Calculated properties

* dried amorphous SiO2, with strained, exposed Si and 1.4 free OH per nm², reaction O-H* + Si2Cl6 → O-Si(SiCl3)Cl2* + HCl (first ligand exchange; SiCl3 = trichlorosilyl), 1.45 nm² cell: r²SCAN+rVV10 (remark: not checked against measurements; includes a rearrangement after desorption; one patch of a glass that a learned potential made) desorption energy of the gaseous byproduct -0.22 eV
* CuAu-ordered Ga₀.₅Al₀.₅As, Ir substituting for Ga (IrGa), an ordered alloy: DD-RSH-CAM (remark: spin-orbit coupling matters here, and is left out; less sure for a partly filled d or f shell; a charge may not be stable) (2+/+) thermodynamic transition level above the valence band edge 0.24 eV, (2+/+) thermodynamic transition level below the conduction band edge 1.78 eV, (-/2-) thermodynamic transition level above the valence band edge 1.94 eV, (-/2-) thermodynamic transition level below the conduction band edge 0.08 eV
* F-terminated m-HfO₂(-111) (18.3 F nm⁻²), ligand transfer F* + TiCl4 → Cl* + TiFCl3, which hands Cl to a top Hf atom (originally bonded to 5 F and 3 O; already with 2 Cl in place of as many F; already 2.8 Å from its original site), 1.31 nm² cell: rev-vdW-DF2//r²SCAN+rVV10 (remark: r2SCAN+rVV10 missed its lab check on barriers; a higher saddle may lie on the way; a lower path may exist; the barrier may be largely the molecule's release from another site; the starting surface has a lower form; the surface is metastable, as it has a lower form) ΔETS (relative to the separated reactants) 0.69 eV, reverse activation barrier relative to an intermediate 0.00 eV
* a-InGaZnO₄ (6.9 OH/nm²), band of the Si-H stretch of SiH3 bonded to O (the highest in wavenumber of 3 such; one mode per cell) at the reacting site after the step O-H* + SiH3(NiPr2) → O-SiH3* + HNiPr2, 1.2 nm² cell: rev-vdW-DF2 (remark: not checked against measurements; one small patch, and a learned potential made the glass; the product may have lower forms) IIR per cell (E ⊥ surface) 35 km/mol
* fluorinated α-Al₂O₃ (0001) surface with an F coverage of 10.2 nm⁻², ligand transfer F* + GeCl4 → Cl* + GeFCl3, which hands Cl to a top Al atom (originally bonded to 2 O and 2 F), 1.37 nm² cell: r²SCAN+rVV10 (remark: not checked against measurements; the starting site has a lower form) E_ads of the reactant prior to reaction (more negative = stronger binding) -0.46 eV, reaction energy from the separated reactants to the separated products 0.28 eV, energy of reaction from the isolated reactants to the adsorbed products, without desorption -0.42 eV, desorption energy of the product molecule 0.70 eV
* ordered Sc₀.₁₂₅Al₀.₈₇₅N (Cm), Br substituting for N (BrN), an ordered alloy, on the 2a site with 4 Al neighbours at a mean 1.94 Å: DD-RSH-CAM (remark: a charge may not be stable; a further charge may be stable) lowest stable defect charge state -1 e
* 4H-carborundum, Cu substituting for Si (CuSi), 4H polytype, hexagonal (h) Si site, charge -2, 1 unpaired electron: DFT (r2SCAN) (remark: rough, as its electronic state depends on the k-points; sensitive to a small gap between the defect's levels) minimum principal value of the onsite force-constant tensor Φii of the copper atom 8.6 eV/Å², on-site IFC of Cu (intermediate axis) 11.2 eV/Å², maximum principal value of the onsite force-constant tensor Φii of the copper atom 11.9 eV/Å²
* rutile germanium oxide, Nb substituting for Ge (NbGe), net spin 0 μB at charge +1 and 1 μB at charge 0: DFT (r2SCAN) (remark: such values missed their lab check) Franck–Condon relaxation energy in charge state +1 after a vertical transition from charge state 0 0.75 eV, Huang–Rhys factor in charge state +1, starting from the geometry of charge state 0 10, ħΩ (charge +1, +1/0 configuration coordinate) 63 meV, Franck–Condon relaxation energy in charge state 0 after a vertical transition from charge state +1 0.74 eV, Huang–Rhys factor in charge state 0, starting from the geometry of charge state +1 10, ħΩ (charge 0, +1/0 configuration coordinate) 62 meV
* elemental silicon (Si), Pt substitutional adjacent to a Sb substitutional (PtSi–SbSi), charge 0, spin 1/2, about Cs symmetry, nucleus: Si with 4 Si at 2.35 to 2.37 Å, 5.94 Å from the atom with the most spin, mean of 2 alike: PBEsol on HSE06 geometries local spin population from Voronoi analysis 0.020 electrons
* stepped Rh(100) surface with a single In adatom at a close-packed step: DFT (PBEsol) shortest distance to an Rh atom at the bottom of the step 2.73 Å, atoms-in-molecules (Bader) charge at the step foot 0.50 e, Hirshfeld local magnetic moment magnitude at the bottom of the step 0.00 Bohr magnetons
* bixbyite In2O3 (Ia-3), B on O's site, charge +5, B relaxed off the site, like an interstitial beside a vacancy, no free-carrier scattering, 1e20 defects/cm³: PBEsol (partly with r²SCAN force constants) + T-matrix and Boltzmann transport (remark: the same calculation in r2SCAN missed its lab check on dopants that give free carriers; the defect's scattering is probably a little low) average phonon-defect relaxation rate 1/τ at 0.5 THz, force-constant change only 0.44 ns⁻¹, average phonon-defect relaxation rate 1/τ at 1 THz, force-constant change only 7.5 ns⁻¹, average phonon-defect relaxation rate 1/τ at 1.5 THz, force-constant change only 44 ns⁻¹, average phonon-defect relaxation rate 1/τ at 2 THz, force-constant change only 160 ns⁻¹, average phonon-defect relaxation rate 1/τ at 3 THz, force-constant change only 190 ns⁻¹, average phonon-defect relaxation rate 1/τ at 4 THz, force-constant change only 170 ns⁻¹
* reaction Ir(EtCp)(chd)* → Ir(cyclo[C(CHCH3)CHCHCHCH])(chd)* + H* on Ir(211) precovered with 5.5 H per nm², 1.82 nm² cell, chd: 1,3-cyclohexadiene: RPBE//rev-vdW-DF2 (remark: an adsorbate's ring lies on the surface, and has nearly left its metal) activation barrier relative to the adsorbed reactant 0.90 eV
* clean β-Ga₂O₃(010) slab, O atom (bonded to C; O-C 1.13 Å) of intact adsorbed Mo(CO)6, coverage 0.73 per nm²: r²SCAN ΔSCF on r²SCAN+rVV10 geometries (remark: not checked against measurements; the surface is metastable, as it has a lower form; less sure, as electrons probably drifted into a level that the hole pulls down) core-level O 1s binding-energy shift relative to O bonded to C in gaseous hexacarbonylmolybdenum 0.63 eV, final-state (screening) part of the O 1s shift (relative to O bonded to C in gaseous hexacarbonylmolybdenum) -0.93 eV
* amorphous gallium zinc oxide with an atomic Ga:Zn ratio of 1:2, Ga atom (bonded to 4 O; 2.86 Å from the defect) at an O vacancy holding one H (charge -1; as H on metal; the missing O was bonded to 1 Ga and 2 Zn; nearest metals Zn at 1.5 Å, Ga at 1.6 Å, Zn at 1.9 Å, Ga at 3.2 Å and Zn at 3.2 Å): DFT (r2SCAN) (remark: not checked against measurements; a learned potential made the glass; metals trap two of the electrons, and in HSE06 such forms are almost never as stable as charge +1; without the cell's charged background, about 0.2 eV higher per unit of positive charge; with the core hole its sign may differ) initial-state chemical shift of the Ga 1s binding energy from its mean in the defect-free film 0.26 eV, initial-state ΔBE(Ga 1s) vs. the same atom without the defect -0.09 eV
* gallium mononitride (GaN), B substituting for Ga adjacent to the N vacancy (BGa–VN), net spin 1 μB at charge +2 and 0 μB at charge +1, in a metastable form at charge +1: HISS (remark: one charge is never the lowest (negative U); such values missed their lab check) spectral width of the emission at T = 0 K (e⁻ capture, initial q = +2) 0.43 eV
* amorphous indium gallium oxide with an atomic In:Ga ratio of 1:2, Ga atom (with a share of the trapped electrons; neighbours O at 1.87, 1.88 and 1.90 Å; nearest metal In at 2.51 Å; 2.92 Å from the defect) at an O vacancy holding one H (charge -1; as H on metal; the missing O was bonded to 3 Ga; nearest metals Ga at 1.6 Å, Ga at 2.1 Å, Ga at 2.9 Å, In at 3.1 Å and In at 3.4 Å): DFT (r2SCAN) (remark: such values missed their lab check; a learned potential made the glass; metals trap two of the electrons, and in HSE06 such forms are almost never as stable as charge +1; includes a lasting rearrangement of the glass; the sign means little, as η is near 1) ⁷¹Ga quadrupole coupling C_Q (eQV_zz/h) 14.6 MHz, quadrupole asymmetry parameter η 0.98
* reaction of Sc(OH)₂Br with H₂O to form Sc(OH)₃ and HBr in the gas phase: ωB97X-D3(BJ) reacting Sc-Br bond length in reactant 1 2.48 Å, first-reactant Mayer bond order for the Sc–Br bond that undergoes reaction 0.93, Sc partial charge in the first reactant (Hirshfeld scheme) 0.78 e, internuclear distance of the reacting H–O bond in the second reactant 0.96 Å, MBO of the reacting H–O bond in reactant 2 1.00
* t-ZrO₂ (101) slab in vacuum (P42/nmc, 6 cation layers), indexed on a 3.6 × 3.6 × 5.2 Å cell, bare, doped with 1 Al for Zr and 1 F for O per 45 Å² cell, dopants in the outermost cation layer: r²SCAN+rVV10 (remark: not checked against measurements; the k-mesh can miss a band edge) IP (surface near the dopants) 7.25 eV, IE (face away from the dopants) 7.14 eV, electron affinity (EA) at the face closest to the dopants 3.00 eV, EA (far face) 2.89 eV, calculated band-gap energy (counting any surface states) 4.25 eV
* reaction Al(acac)Cl2* → AlCl2* + acac* on Al/Cu-terminated θ-CuAl2(101), acac: acetylacetonate: optB88-vdW//rev-vdW-DF2 (remark: this method puts whole depositions too far uphill) ΔrE for separately adsorbed species 0.44 eV
* germanium (Ge), single vacancy adjacent to F at an interstitial site (V_Ge–Fᵢ), in its lowest form at each charge: hybrid DFT (HSE06) (remark: it may have changed its form) strain-induced change in formation energy of the defect in charge state +1 with the Fermi level at the valence band maximum, most favourable orientation, (001) biaxial strain of -2% -252 meV
* bare InP(110) surface, band of the antisymmetric N-C stretch of CH3 bonded to N (one mode per cell) at the reacting site after the step SiMe3(NMe2) → SiMe3* + NMe2*, 1.5 nm² cell: rev-vdW-DF2 (remark: not checked against measurements; the product may have lower forms) IIR per cell (E ⊥ surface) 0.7 km/mol
* amorphous In-Ga-Zn-O (In:Ga:Zn = 2:3:1), Ga atom (bonded to 4 O; 3.40 Å from the defect) (the lower in shift of 2 such) at an O vacancy holding one H (charge -1; as H on metal; the missing O was bonded to 2 In, 1 Ga and 1 Zn; nearest metals In at 2.1 Å, Zn at 2.1 Å, Ga at 2.3 Å, In at 2.9 Å and Ga at 3.4 Å): DFT (r2SCAN) (remark: not checked against measurements; a learned potential made the glass; it may ionize in a larger cell; metals trap two of the electrons, and in HSE06 such forms are almost never as stable as charge +1; without the cell's charged background, about 0.2 eV higher per unit of positive charge; with the core hole its sign may differ) initial-state chemical shift of the Ga 1s binding energy from its mean in the defect-free film -0.04 eV, initial-state ΔBE(Ga 1s) vs. the same atom without the defect 0.16 eV
* ZrO₂:Ca,Ta (6.25 and 12.5 cat%, respectively) in the monoclinic P21/c phase, stress-free, one quasi-random Zr26Ta4Ca2O64 cell: DFT (LDA) (remark: not checked against measurements) calculated band-gap energy (counting any defect levels) 3.47 eV
* monoclinic zirconium oxide, Se substituting for O (SeO), on the O site with 3 Zr neighbours at a mean 2.09 Å, net spin 0 μB at charge +4 and 1 μB at charge +3, in a metastable form at charge +4: HISS (remark: it has rearranged away from the named sites; one charge is never the lowest (negative U); the host also self-traps holes; such values missed their lab check) Eem^vert (h⁺ capture, initial q = +3) 0.32 eV, vertical absorption energy for exciting a valence band electron to the defect at charge +4 4.40 eV
* gas-phase ion-pair formation e⁻ + AsH(NMe2) → AsH⁻ + NMe2⁺ (rearranged) + e⁻: CCSD(T)//ωB97X-D3(BJ) (remark: not checked against measurements) 0 K thermochemical limit for the reaction 7.04 eV
* Al₃YN₄ (Cm), Er substituting for Y (ErY), an ordered alloy, with the pure elements as reservoirs: rev-vdW-DF2 with HSE06 band edges (remark: the guest's 4f shell is frozen; not checked against measurements) formation energy with the Fermi level at midgap -0.04 eV, most stable charge state with the Fermi level at midgap 0.00 e
* initially bare cubic TaN(100), then modified (N replaced by 3 F: 5.2 per nm²), recoil ejection of F from the surface, kick along the outward normal to the F atom, which has 2 F-Ta bonds to the surface and is outermost, 0.77 nm² cell at 0 K: r²SCAN molecular dynamics (remark: not checked against measurements; the fragment may still share charge with the slab where its flight was stopped) critical recoil energy 6.14 eV, threshold recoil energy normalized to the frozen-atom removal energy 1.01
* m-ZrO₂ (-111) slab in vacuum (P21/c, 6 cation layers), with 2 H2O taken up on each face, doped with 2 Y for Zr and 1 O vacancy per 44 Å² cell, dopants in the middle layers: r²SCAN+rVV10 (remark: not checked against measurements) mean effective co-ordination number of yttrium 6.45, mean distance from Y to its bonded neighbours 2.273 Å, mean Y Bader charge 2.24 e, minimum Y–Y separation 3.57 Å, shortest Y–V_O distance 1.98 Å, bond-vector change averaged over bonds far from the dopants 0.05 Å
* hydroxylated hexagonal La2O3(0001), with 10.0 OH per nm², reaction O-La(C5H5)2* + H2O → O-La(C5H5)(OH)* + CpH (co-reactant's ligand exchange; following O-H* + LaCp3 → O-La(C5H5)2* + CpH; the grafted La is bonded to one O and two OH of the surface), 1.20 nm² cell: r²SCAN+rVV10 (remark: not checked against measurements; the reference surface relaxed to a lower form; the surface rearranged as it relaxed) adsorption energy before reaction, E(adsorbed) − E(separated) -1.03 eV, reaction energy from separated reactants to separated products 0.20 eV, energy of reaction from isolated reactants to adsorbed products, before any product desorbs -0.41 eV, desorption energy E_des (gaseous product) 0.62 eV
* amorphous gallium zinc oxide with an atomic Ga:Zn ratio of 1:5, Zn atom (bonded to 4 O; 3.76 Å from the defect) at an O vacancy with one H 2.6 Å away (charge -1; as H on metal; the missing O was bonded to 1 Ga and 2 Zn; the metals nearest to the vacant site are Zn at 1.4 Å, Zn at 1.5 Å, Zn at 1.8 Å, Ga at 2.5 Å and Zn at 2.9 Å): HSE06 on r²SCAN geometries (remark: such values missed their lab check; a learned potential made the glass; it may ionize in a larger cell; metals trap two of the electrons, and in HSE06 such forms are almost never as stable as charge +1) ⁶⁷Zn quadrupolar coupling constant C_Q 13.4 MHz
* amorphous In-Ga-Zn oxide (In:Ga:Zn = 1:2:1), O atom (neighbours Ga at 1.86 Å (which has 5 O), Ga at 1.87 Å (4 O), Zn at 1.92 Å (4 O); 3.73 Å from the defect) at interstitial H (charge -1; as H on metal; nearest metals Zn at 1.6 Å, Ga at 1.9 Å, Ga at 3.0 Å, Ga at 3.1 Å and Ga at 3.2 Å): r²SCAN ΔSCF (remark: not checked against measurements; a learned potential made the glass; usually not the lowest form at this charge; without the cell's charged background, about 0.2 eV higher per unit of positive charge) O 1s core-level binding energy shift relative to the O average in the defect-free film -0.49 eV
* Ca/Ti co-doped zinc-blende Al₀.₆₇Sc₀.₃₃N (2.08% Ca and 2.08% Ti, as fractions of cation sites), stress-free, one quasi-random Al30Sc16TiCaN48 cell: DFT (r2SCAN) (remark: not checked against measurements) lattice parameter a 4.560 Å